First-principles data

| formula | symmetry | functional | modulus of rigidity (G) [GPa] | elastic modulus [GPa] |
|---|---|---|---|---|
| Ti$_{2}$PdHg | P4/nmm, no. 129 | r2SCAN meta-GGA | 39 | 106 |